Calculated properties

Q: What does PBE give for tetragonal VTiC2 (P4/mmm)?
A: The θD^el is 951.2 K.